Computed values

When Ir2PtZn3Zr3 in P-62m is calculated with DFT-r2SCAN, the resistivity times mean free path along worst axis is 19.7 ×10⁻¹⁶ Ω m².

When C10H16N10OS2 in P-1 is calculated with r2SCAN+rVV10 shifted to the HSE06 gap, the refractive index at long wavelengths is 1.90, the electronic permittivity is 3.63, the refractive index at 589 nm is 2.03, the birefringence at long wavelengths is 0.350, the birefringence at 589 nm is 0.508 and the Abbe number is 7.4.